{"compound": "Ra2U2O7", "space_group": "Cmcm", "method": "Boltzmann equation in r²SCAN+U", "remark": "without scattering by spins", "ratio of the best direction's lattice thermal conductivity to the worst's at 600 K by the Boltzmann equation in r2SCAN+U": 1.97, "lattice thermal conductivity in its worst direction at 600 K by the Boltzmann equation in r2SCAN+U [W/(m K)]": 1.22, "mean lattice thermal conductivity in r2SCAN+U at 600 K [W/(m K)]": 1.77}